DFT results

* rhombohedral CrCdSe₂ (R3m), (112̄0) facet, 4.2 Å thick film: WC E_vac − E_VBM 4.2 eV
* TiPtSi2 (Pmn21): GGA-PBE mean atomic volume 16 Å3/atom